Calculated properties

With r2SCAN, we obtain for the (023) facet of pseudobrookite-type Ga2TiO5 a surface energy of 1.0 J/m2.
Calculations on ScTiSb (space group #129) with r2SCAN yield a shear modulus of 48 GPa and a Young's modulus of 123 GPa.
Calculations on a Nb dopant on a Ti site (Nb_{Ti}) in ordered CaZr0.25Ti0.75GeO5 (space group #2) with the study of a defect in HSE06 (with r²SCAN's lattice and size correction) yield a defect's donor level by HSE06, below the conduction-band bottom of 0.74 eV and a defect's deepest level by HSE06, from the nearer band edge of 0.74 eV.
Calculations on La12Bi3TaO28 (space group #12) with r²SCANh yield a formation energy of -3.1 eV/atom.
With r²SCAN+rVV10, we obtain for lead oxalate (space group #15) a volume of 13 Å³/atom.
With derived from HSE06, and from the study of self-trapping (r²SCAN, with the carrier's self-interaction removed), with any spin-orbit correction, we obtain for Sr2CaMoO6 (space group #14) a computed band gap, with any spin-orbit shift, less the depth of the self-trapped electron's level of 2.64 eV.
Calculations on ordered Hg0.25Zn0.75O (space group #31) with DD-RSH-CAM with spin-orbit coupling yield a computed excess of the least direct gap over the band gap by DD-RSH-CAM of 0.00 eV.
Calculations on Sc3Al (space group #194) with PBEsol yield a formation energy of -0.3 eV/atom.
Calculations on Y4CI5 (space group #12) with r²SCAN+rVV10 yield a density of 5.48 g/cm³, an energy above competing phases of -13 meV/atom, a cohesive energy of 4.56 eV/atom and a states at Fermi level of 0.44 per eV per atom.
With G0W0@r²SCAN (with r²SCAN's spin-orbit coupling added), we obtain for Bi2Ge3O9 (space group #176) a computed least direct gap by G0W0 with spin-orbit coupling of 5.20 eV and a computed excess of the least direct gap over the band gap by G0W0 with spin-orbit coupling of 0.00 eV.
With r2SCAN, we obtain for the (11-1) surface of Pt5Si2 (space group C2/c) a work function of 5.3 eV.
Calculations on InAl2P3 (space group Cc) with QSGW with the vertex yield a band gap by QSGW with the vertex of 2.66 eV and a least direct gap by QSGW with the vertex of 2.83 eV.
Calculations on a neutral Ag monovacancy (V_{Ag}) in Ag2HgGeS4 (space group #7) with r²SCAN+rVV10 yield a change of the net moment by a vacancy of 0.00 μB.
With r2SCAN, we obtain for a neutral N monovacancy (V_{N}) in MgTaN2 (space group #141) (nitrogen chemical potential at its upper limit) a formation energy of 3.7 eV.
Calculations on CrSn24Ge7Te32 (space group R3m) with r²SCAN+rVV10 yield a bulk modulus of 36 GPa.
With r²SCAN+rVV10, we obtain for SbAs3Se6 (space group #4) a volume of 27 Å³/atom.
Calculations on Sr5Pb3 (space group #140) (temperature: 300, doping: 20) with scattering in proportion to the density of states in r²SCAN with spin-orbit coupling yield a Seebeck coefficient with 10²⁰ electrons per cm³ at 300 K, with scattering in proportion to the density of states of -94 μV/K and a Seebeck coefficient with 10²⁰ holes per cm³ at 300 K, with scattering in proportion to the density of states of -91 μV/K.
Calculations on YGa3Al8P12 (space group P1) with B3LYP yield a computed band gap of 3.0 eV.
Calculations on Fe5CoGa6 (space group #10) with r2SCAN yield a net magnetic moment of 0.0 μB/atom.
Calculations on lithium iron(II) chloride (space group #74) with r²SCAN+U+rVV10 yield a density of 2.56 g/cm³ and an energy above competing phases of -2 meV/atom.
With r2SCAN, we obtain for Pr3Ni13B2 (space group #191) a shear modulus of 73 GPa and a Young's modulus of 189 GPa.
Calculations on Sc2SnTe4 (space group #12) with r2SCAN yield an energy of the cheapest swap of two unlike atoms of 0.56 eV.
With r²SCAN+rVV10, we obtain for MnHg8As7P8 (space group Cm) a volume of 23 Å³/atom.
With r2SCAN, we obtain for ZnAlON (space group #33) a density of 4.59 g/cm³, an energy above competing phases of -11 meV/atom and a cohesive energy of 4.87 eV/atom.
With r²SCAN+rVV10, we obtain for AgMgGaSe3 (space group Cm) a density of 4.84 g/cm³, an energy above competing phases of 37 meV/atom and a cohesive energy of 3.48 eV/atom.
Calculations on Sn in dilute solid solution in ε-FeSi-type nickel monosilicide with r2SCAN yield a heat of solution of Sn of 1.57 eV, a heat of solution of Sn at saturation of 1.57 eV and a change of volume by one atom of Sn of 10.3 Å³.
Calculations on the (10-1) surface of Y6GaS5 (space group C2/m) with r²SCAN+rVV10 yield a surface energy of 0.9 J/m2.
Calculations on Zr2TaN3 (space group #139) with r2SCAN yield a volume of 12 Å³/atom.
Calculations on CuHg2AlTe4 (space group I-4) with r²SCAN+rVV10 yield a net magnetic moment of 0.0 μB/atom.
With r2SCAN, we obtain for the (107) surface of Nb4W5 (space group I4/mmm) a surface energy of 3.1 J/m2.
Calculations on AgInGeSe4 (space group #82) with HSE06 yield a computed least direct gap of 1.87 eV and a computed band gap with spin-orbit coupling of 1.75 eV. As measured, AgInGeSe4 (tetragonal) has a band gap of 1.58 eV.
With PBE0, we obtain for ordered Sr0.75Ca0.25O (space group #221) a computed least direct gap of 5.60 eV, a density of 4.66 g/cm³ and an energy above competing phases of 35 meV/atom.